- YNb2O5N (space group P1): r²SCAN shifted to the HSE06 gap refractive index at 589 nm (at 27° from b) 2.33, refractive index at 589 nm (at 27° from a) 2.41, refractive index at 589 nm (at 22° from c) 2.49
- CsMgSb (space group P4/nmm, No. 129): r²SCAN+rVV10 shifted to the HSE06 gap refractive index at 589 nm (across c) 3.30, refractive index at 589 nm (along c) 3.02
- CdCo2Br6 (space group C2/m, No. 12): r²SCAN+U+rVV10 shifted to the HSE06 gap refractive index at 589 nm (along b) 1.95, refractive index at 589 nm (at 6° from c) 1.97, refractive index at 589 nm (nearly perpendicular to the bc plane) 1.98
- olivine-type NaSmGeO4: r²SCAN shifted to the HSE06 gap refractive index at 589 nm (along a) 1.77, refractive index at 589 nm (along b) 1.74, refractive index at 589 nm (along c) 1.75
- CsZn4(BO3)3 (space group P2/c, No. 13): r²SCAN shifted to the HSE06 gap refractive index at 589 nm (at 43° from a) 1.64, refractive index at 589 nm (along b) 1.69, refractive index at 589 nm (at 45° from c) 1.70
- Ag3SbF12 (space group P-1, No. 2): r²SCAN shifted to the HSE06 gap refractive index at 589 nm (along c) 2.73, refractive index at 589 nm (at 37° from a) 1.97, refractive index at 589 nm (at 39° from b) 2.26
- Ac2HfN2Se2 (space group I4/mmm, No. 139): r²SCAN shifted to the HSE06 gap refractive index at 589 nm (across c) 3.06, refractive index at 589 nm (along c) 2.88
- C10H3Cl6NO (space group P2_1, No. 4): r²SCAN+rVV10 shifted to the HSE06 gap refractive index at 589 nm (at 20° from c) 1.70, refractive index at 589 nm (along b) 1.81, refractive index at 589 nm (at 29° from a) 1.99
- Bi2Ge2O7 (space group C2/m, No. 12): r²SCAN shifted to the HSE06 gap refractive index at 589 nm (nearly perpendicular to the ab plane) 2.06, refractive index at 589 nm (along b) 2.10, refractive index at 589 nm (at 3° from a) 2.17
- Tb(OH)2Br (space group P2_1/m, No. 11): r²SCAN+rVV10 shifted to the HSE06 gap refractive index at 589 nm (perpendicular to the bc plane) 1.89, refractive index at 589 nm (along b) 1.94, refractive index at 589 nm (along c) 1.96
- KSrVF6 (space group P-31c, No. 163): r²SCAN+U shifted to the HSE06 gap refractive index at 589 nm (across c) 1.44, refractive index at 589 nm (along c) 1.40
- RaCoTeO6 (space group C2, No. 5): r²SCAN+U shifted to the HSE06 gap refractive index at 589 nm (at 13° from c) 2.06, refractive index at 589 nm (at 13° from a) 2.21, refractive index at 589 nm (along b) 2.25
- Cs4PbO3 (space group P2_1, No. 4): r²SCAN+rVV10 shifted to the HSE06 gap refractive index at 589 nm (at 10° from c) 2.06, refractive index at 589 nm (along b) 2.10, refractive index at 589 nm (at 11° from a) 2.13
- Sr2OIF (space group Cmme, No. 67): r²SCAN+rVV10 shifted to the HSE06 gap refractive index at 589 nm (along a) 1.90, refractive index at 589 nm (along b) 1.83, refractive index at 589 nm (along c) 1.89
- BaPr2ZnO5 (space group I4/mcm): r²SCAN shifted to the HSE06 gap refractive index at 589 nm (across c) 2.08, refractive index at 589 nm (along c) 2.06
- Sr3OTe2 (space group C2/c, No. 15): r²SCAN+rVV10 shifted to the HSE06 gap refractive index at 589 nm (along b) 2.31, refractive index at 589 nm (at 26° from a) 2.35, refractive index at 589 nm (at 29° from c) 2.37
- ScH2Br (space group R-3m, No. 166): r²SCAN+rVV10 shifted to the HSE06 gap refractive index at 589 nm (across c) 2.39, refractive index at 589 nm (along c) 2.50
- BaMg2FeH8 (space group P-3m1, No. 164): r²SCAN shifted to the HSE06 gap refractive index at 589 nm (across c) 2.00, refractive index at 589 nm (along c) 1.98
- C9H24Ga2N2 (space group P2/c, No. 13): r²SCAN+rVV10 shifted to the HSE06 gap refractive index at 589 nm (at 5° from a) 1.64, refractive index at 589 nm (nearly perpendicular to the ab plane) 1.66, refractive index at 589 nm (along b) 1.66
- BaLaSb2S6 (space group P2_1/c, No. 14): r²SCAN+rVV10 shifted to the HSE06 gap refractive index at 589 nm (along b) 2.91, refractive index at 589 nm (at 35° from c) 3.07, refractive index at 589 nm (at 38° from a) 3.24
- Cs2NaGaP2 (space group Ibam): r²SCAN+rVV10 shifted to the HSE06 gap refractive index at 589 nm (along a) 2.81, refractive index at 589 nm (along b) 2.73, refractive index at 589 nm (along c) 2.99
- KCuRuF6 (space group C2, No. 5): r²SCAN shifted to the HSE06 gap refractive index at 589 nm (along c) 1.51, refractive index at 589 nm (along b) 2.11, refractive index at 589 nm (along a) 3.77
- C11H12N4O7S (space group P1, No. 1): r²SCAN+rVV10 shifted to the HSE06 gap refractive index at 589 nm (at 39° from b) 1.56, refractive index at 589 nm (at 45° from a) 2.05, refractive index at 589 nm (at 31° from c) 2.39
- Ba2CeS4 (space group Pbam, No. 55): r²SCAN+rVV10 shifted to the HSE06 gap refractive index at 589 nm (along a) 2.47, refractive index at 589 nm (along b) 2.56, refractive index at 589 nm (along c) 2.62
- BaCu2F8 (space group P-1, No. 2): r²SCAN shifted to the HSE06 gap refractive index at 589 nm (at 24° from a) 1.68, refractive index at 589 nm (at 13° from c) 1.74, refractive index at 589 nm (at 13° from b) 1.76
- PbBiS2F (space group P4/nmm): r²SCAN shifted to the HSE06 gap + SOC refractive index at 589 nm (across c) 4.65, refractive index at 589 nm (along c) 3.25
- Ce3AgGeS7 (space group P6_3, No. 173): r²SCAN shifted to the HSE06 gap refractive index at 589 nm (across c) 2.49, refractive index at 589 nm (along c) 2.48
- CsGa2P5O16 (space group Pc): r²SCAN shifted to the HSE06 gap refractive index at 589 nm (at 18° from c) 1.59, refractive index at 589 nm (at 41° from a) 1.60, refractive index at 589 nm (along b) 1.60
- CsZn2CrBr8 (space group R-3): r²SCAN+U+rVV10 shifted to the HSE06 gap refractive index at 589 nm (across c) 2.11, refractive index at 589 nm (along c) 2.15
- ZnMnTi2O6 (space group R3, No. 146): r²SCAN+U shifted to the HSE06 gap refractive index at 589 nm (across c) 2.37, refractive index at 589 nm (along c) 2.23
- LiCuP2O6 (space group C2/c, No. 15): r²SCAN shifted to the HSE06 gap refractive index at 589 nm (nearly perpendicular to the ab plane) 1.63, refractive index at 589 nm (along b) 1.66, refractive index at 589 nm (at 10° from a) 1.66
- RbKTeSe4 (space group Cm): r²SCAN+rVV10 shifted to the HSE06 gap refractive index at 589 nm (perpendicular to the bc plane) 3.22, refractive index at 589 nm (along b) 3.49, refractive index at 589 nm (along c) 3.77